| compound | symmetry | theory | computed smallest valence-to-conduction band gap at the same k-point [eV] |
|---|---|---|---|
| ordered Cd0.25Hg0.25Zn0.5S | R3m | DFT-r2SCAN | 1.050 |